With r2SCAN, we obtain for NaMgF3 (Pm-3m) a mean electron effective mass of 0.56 m_e.